First-principles data

F/Al(111) with 29.0 F atoms nm⁻² adsorbed on the originally clean surface, 0.83 nm² supercell / r2SCAN+rVV10 (remark: a rebuilt layer, which a real surface needn't reach; this method missed its lab check on level shifts) / work function: 4.07 eV / change in work function from the unmodified surface: -0.11 eV
6-atom Ni nucleus on a Co(0001) substrate, unreacted with the surface / RPBE (remark: the same calculation in r2SCAN+rVV10 missed its lab check) / energy of the heaped or upright form less the flat-lying form: 1.03 eV
CHCHC adsorbed on the Si-terminated Mo3Si(110) surface / rev-vdW-DF2 / shortest bond from adsorbate C to surface Si: 1.86 Å / shortest bond from adsorbate C to surface Mo: 2.08 Å / longest C-C bond length within the adsorbate: 1.42 Å / longest C-H bond length within the adsorbate: 1.10 Å
adsorbed CH3N(CH3)CH2CHN(CH3)CH3 on Al/Co-terminated CoAl(110) / RPBE//rev-vdW-DF2 (remark: the same calculation in rev-vdW-DF2 missed its lab check) / formation energy (against CH4(g), NH3(g) and H2(g)): 7.78 eV
a-HfO2 (6.7 OH/nm²), reaction OH* + FC6H4NH2 → C6H5FN* + H2O, lateral cell area 1.19 nm², under 10 Pa of gas / transition-state theory on optB88-vdW//r2SCAN+rVV10 (remark: r2SCAN+rVV10 missed its lab check on sticking probabilities; a lower path may exist; one patch of a glass that a learned potential made) / log10 of the net rate per site in s⁻¹, ignoring competing reactions (150 °C): -4.4 / log10 of the net rate per site in s⁻¹, ignoring competing reactions (250 °C): -1.7 / log10 of the net rate per site in s⁻¹, ignoring competing reactions (350 °C): -0.9 / log10 of the net rate per site in s⁻¹, ignoring competing reactions (450 °C): -0.4
NiAl(110) (clean surface), surface Ni atom (bonded to H, 6 Al and 4 Ni; 0.1 Å below the adsorbate-free surface's top heavy atom; one of 2 alike) beside adsorbed atomic H, surface coverage 1.08 nm⁻² / r2SCAN ΔSCF on r2SCAN+rVV10 geometries (remark: its lab check passed, but had no case like this) / core-level Ni 2p3/2 binding energy (from the Fermi level, calibrated to one measured line): 852.72 eV / core-level Ni 2p3/2 binding-energy shift (relative to the substrate's own line): -0.15 eV / initial-state part of the Ni 2p3/2 shift (relative to the substrate's own line): -0.15 eV / final-state (screening) part of the Ni 2p3/2 shift (relative to the substrate's own line): 0.00 eV
Rh (space group Fm-3m), in uniaxial strain normal to (100), lateral lattice held / RPBE (remark: not checked against measurements; in r2SCAN an instability sets in before the peak) / ideal strength in uniaxial strain (first peak of the true stress): 36.1 GPa / engineering tensile strain at the peak stress: 24 %
α-quartz SiO2 (space group P3221), Mg on Si's site next to N on O's site, charge +1, spin 1, about C1 symmetry, nucleus: Mg with 4 O at 1.84 to 2.19 Å, part of the defect, 3.49 Å from the atom with the most spin / DFT-HSE06 (remark: the isotropic part lacks core polarization) / isotropic ²⁵Mg hyperfine coupling a: 0.10 MHz / axial ²⁵Mg hyperfine coupling b (A∥ = a + 2b): -0.10 MHz
O vacancy with 2 added F atoms near the amorphous HfO2/amorphous InGa3Zn2O8 interface, within non-crystalline HfO2, 2.0 Å from interface no. 1 / DFT-HSE06 (remark: one site in one model; shallow levels aren't counted; includes a wider rearrangement of the stack) / stable charge with the Fermi level at the VBM of amorphous InGa3Zn2O8: 2 e / stable charge with the Fermi level at the CBM of amorphous InGa3Zn2O8: 0.00 e
amorphous indium-gallium oxide (1:2 In:Ga), Ga atom (bonded to 5 O and 1 H; to 6 O without the defect; 1.83 Å from the defect) at an O vacancy holding two H (charge 0; as two H on metals; the missing O was bonded to 4 Ga; nearest metals Ga at 1.6 Å, Ga at 2.1 Å, Ga at 2.3 Å, Ga at 2.3 Å and Ga at 3.2 Å) / DFT-r2SCAN (remark: such values missed their lab check; a learned potential made the glass) / quadrupole coupling C_Q of ⁷¹Ga: -11.7 MHz / field-gradient asymmetry η: 0.84
bixbyite In2O3, bismuth at the indium position, In site type: 6 × O at mean 2.19 Å, spin polarization 1 μB at q = +1 and 0 μB at q = 0 / HISS + one-dimensional multiphonon theory with HSE06 coupling (remark: near or past the s-wave limit, so it only shows fast capture; such values missed their lab check badly, and real capture can be far faster) / direct multiphonon capture cross-section at 300 K (electron capture at charge +1): 3.7e-13 cm²
the gas-phase reaction Ba(OEt)2 → BaH(OEt) + MeCHO / CCSD(T)//PBE0-D3(BJ) (remark: not checked against measurements) / reaction enthalpy at 298 K: 229.4 kJ/mol
Si(100)-2×1 slab with one OH on every dimer atom on one side of the row and one H on every dimer atom on the other, reaction O-H* + BCl3 → O-BCl2* + HCl (first ligand exchange), cell area 1.18 nm² / r2SCAN+rVV10 (remark: not checked against measurements) / adsorption energy before reaction (negative if bound): -1.05 eV / reaction energy (from the separated reactants to the separated products): -0.69 eV / reaction energy (from the separated reactants to the adsorbed products, before desorption): -0.92 eV / desorption energy of the gaseous product: 0.24 eV
clean W(110), reaction MoOCl4 → MoOCl3* + Cl* at a full inhibitor layer of butylphosphonic acid (bound by BuPO3H2 → PC4H10O3* + ½ H2; 5.4 per nm²), less one molecule per cell,, lateral cell area 1.48 nm², under 10 Pa of gas / transition-state theory on optB88-vdW//r2SCAN+rVV10 (remark: not checked against measurements; a product has no bond to the surface, and might desorb; each molecule is taken to wait as the bound ion; the inhibitors move aside, over an unknown barrier; the reference layer relaxed to a lower form; with estimated vibrations) / log10 of the reverse rate constant in s⁻¹ (400 °C): 4.6
amorphous InGaZnO_x (In/Ga/Zn molar ratio 3/1/2), O atom (neighbours Zn at 1.99 Å (which has 5 O), In at 2.06 Å (5 O), In at 2.19 Å (6 O); 2.74 Å from the defect) at interstitial H (charge -1; as H on metal; nearest metals Ga at 1.6 Å, In at 2.2 Å, Zn at 3.2 Å, Zn at 3.3 Å and Zn at 3.3 Å) / HSE06 on r2SCAN geometries (remark: such values missed their lab check; a learned potential made the glass; usually not the lowest form at this charge) / quadrupole coupling C_Q of ¹⁷O: 5.03 MHz / field-gradient asymmetry η: 0.42
gaseous Co(CO)4, name: tetracarbonylcobalt / r2SCAN-D4//ωB97X-D3(BJ) / vertical ionization energy: 8.54 eV
the aqueous reaction H2O + GeF2(SiH3)2 → GeF2(OH)(SiH3) + SiH4, undissociated molecules at 1 mol/L in pure water, no explicit solvent / r2SCAN-D4/SMD//B3LYP-D4 (remark: checked against only a few measurements) / Gibbs energy of reaction at 25 °C: -38.2 kJ/mol
ZnInGaO4 (space group R3m), Cr on Ga's site / r2SCAN with HSE06 band edges (remark: less sure for a partly filled d or f shell; a charge may not be stable; an unsure finite-size correction; the carriers may be the host's own; the host's gap may be too narrow; this method missed its lab check) / transition level above valence band (+3/+2): 0.23 eV / transition level below conduction band (+3/+2): 2.80 eV
otherwise unpassivated GaN(10-10) surface, reaction In(CH3)3(g) + NH2* → NH(In(CH3)2)* + CH4(g) (exchange with a surface group; the two bonds swap partners) at a surface Ga atom, H on an adjacent N, 1.32 nm² surface cell / transition-state theory on rev-vdW-DF2//r2SCAN+rVV10 (remark: not checked against measurements; a lower path may exist; other bonds change too) / log10 of the rate of crossing the barrier in s⁻¹ (from the gas at 1 Torr, per free site, 700 °C): -2.3 / log10 of the rate of crossing the barrier in s⁻¹ (from the gas at 1 Torr, per free site, 900 °C): -2.0 / log10 of the rate of crossing the barrier in s⁻¹ (from the gas at 1 Torr, per free site, 1100 °C): -1.8
C (space group Fd-3m), S_C at the (111) intrinsic stacking fault, charge q = 0, vs. the same site in the bulk crystal / r2SCAN (VASP) (remark: not checked against measurements; a lower structure may be missing) / site energy (0.3 Å from the fault's middle, in hexagonal stacking): -0.578 eV / site energy (1.8 Å from the fault's middle, in hexagonal stacking): -0.465 eV / site energy (2.3 Å from the fault's middle, in cubic stacking): -0.043 eV / site energy (3.9 Å from the fault's middle, in cubic stacking): 0.130 eV / site energy (10.1 Å from the fault's middle, in cubic stacking): 0.001 eV
tungsten at a Σ5 coincidence-site-lattice symmetric tilt boundary in fcc Cu, (310) plane and [001] tilt axis, on Cu sites, solute coverage 2.47 atoms/nm² / DFT-r2SCAN / shortest W-Cu distance: 2.62 Å / Bader charge of the W solute: 0.67 e / expansion normal to the boundary, relative to the clean one: 0.04 Å
bare RuAl(110), surface Ru atom (bonded to 6 Al and 4 Ru, and to C and Ga of the adsorbate; 0.2 Å above the adsorbate-free surface's top heavy atom) beside reacted GaMe3 (split into CH3Ga (on Ru), CH3 (on Ru) and CH3 (on Al and Ru)), coverage 1.00 per nm² / RPBE ΔSCF on r2SCAN+rVV10 geometries (remark: its lab check passed, but had no case like this; other products may be lower) / core-level Ru 3d5/2 binding-energy shift (relative to the substrate's own line): 0.30 eV
gaseous tris(tert-butoxo)bismuth (Bi(OtBu)3), Bi atom (bonded to 3 O), free gas-phase molecule / HSE06 ΔSCF on r2SCAN+rVV10 geometries (remark: its lab check passed, but lacked some of these elements) / core-level Bi 4f7/2 binding-energy shift (relative to Bi bonded to 3 C in gaseous BiMe3): 1.32 eV
a free-standing (100) film of 6 cation layers cut from rutile (P42/mnm) TiO2, 2×2 cell, with 2 × (O added as a peroxide) on each face per 54 Å² cell / r2SCAN+rVV10 (remark: not checked against measurements) / surface energy (mean of both faces, relative to the crystal and free O2 at 0 K): 1.36 J/m² / energy change from the bare film (per O added as a peroxide, taking up O2, negative if favorable): 0.328 eV / magnitude of the difference between its faces' vacuum levels: 0.02 eV / change in ionisation energy from the bare film (from the bulk band edge, mean of both faces): 0.06 eV